Calculated properties

Formula	Symmetry	Method	Mean atomic volume [Å^3/atom]
Fe2AlVO6	P1	r2SCAN+U	9.8